DFT results

[revTPSS] Ga₅P₃As₂ (R3m), (11-20) surface, film 7.8 angstroms in thickness: electron affinity = 4.11 eV
[HSE06] Al₂PAs (R3m), (11-20) surface, film 17.9 angstroms in thickness: electron affinity = 4.22 eV
[PBE0@PBE] w-BN (P63mc), (11-20) surface, 12.8 Å film: electron affinity = 1.75 eV [lab value: BN (cubic, F-43m): electron affinity = -0.3 eV]
[PBE] InGa₂Sb₃ (Imm2), (010) surface, film 20.2 angstroms in thickness: electron affinity = 4.22 eV
[AM05] WMoO₄, Ru atom occupying a Mo lattice site (Ru_Mo) in a sheet, 1 of 6 replaced: electron affinity = 5.83 eV
[r²SCAN+D3(BJ)] InGaSSe (R3m), ultrathin sheet, 1L nanosheet (remark: doubtful): electron affinity = 3.78 eV
[PBE+D3] CdZnSeTe (R3m), (11-20) surface, film 8.6 angstroms in thickness: electron affinity = 3.91 eV
[PBEsol] Pb₄SSe₂Te, ultrathin sheet (remark: doubtful): electron affinity = 3.35 eV
[PBE0@PBE] TlAlPAs (P3m1), (11-20) surface, 6.2 Å film: electron affinity = 4.08 eV
[HSE06@PBE] 2H-LiNbS₂ (P6₃/mmc), (11-20) surface, film 6.7 angstroms in thickness: electron affinity = 3.48 eV
[PBEsol0] Li₃PS₄ (I-42m), (100) surface, film 13.9 angstroms in thickness: electron affinity = 2.96 eV
[PBE] InGa₂As₃ (P3m1), (11-20) surface, film 4.2 angstroms in thickness: electron affinity = 3.69 eV
[r²SCAN+rVV10] Sb₂S₂BrI (Pmn2₁), ultrathin sheet, 1L nanosheet: electron affinity = 3.79 eV
[PBE] anatase HfO₂ (I4₁/amd), (001) surface, film 7.8 angstroms in thickness: electron affinity = 2.15 eV [lab value: HfO2 (phase not stated): electron affinity = 2.7 eV]
[PBE0@PBE] α-PbO2-type GeO₂, (010) surface, film 10.8 angstroms in thickness: electron affinity = 5.87 eV
[LDA] W2Se3S (Cm), sheet, 2 layers (remark: doubtful): electron affinity = 4.01 eV